compound & space group & system & theory & result \\
\hline
CdGe$_{2}$Si$_{2}$Sr$_{2}$Zn$_{3}$ & C2 & - & DFT (PBEsol) & formation energy per atom -0.34 eV per atom \\
Ag$_{2}$RhTi & I4/mmm & under 4.5 GPa & PBEsol+DMFT & theoretical bandgap 0.00 eV \\
MgPt2Ni & Cmmm & +2.25% shear strain between [010] and [100] & mBEEF & net magnetic moment μ 0.28 Bohr magnetons per atom \\
Ti4As4TeSe3 & C2 & - & PET-MAD-S 1.6 (machine-learned potential) & V/N 18.8 Å³ per atom \\
Ag$_{4}$In$_{4}$Ti$_{3}$Zr & P$\bar{4}$3m & - & DFT (PBEsol) & polycrystalline transverse sound velocity 2.202 km/s; Θ$_{D}$ (elastic) 267.7 K \\
CaIr$_{2}$Si$_{2}$Sr & P4mm & - & DFT (PBEsol) & formation energy per atom -0.78 eV per atom \\
WF3 & C2/m & - & LDA (VWN) & theoretical bandgap 0.48 eV \\
Ag$_{3}$Hg$_{2}$ & C2/m & fixed Au$_{2}$Ag$_{3}$ cell & DFT (PBEsol) & near-Fermi-level density of states (DOS, window half-width ≈ 0.2 eV) 0.257 states/eV per atom \\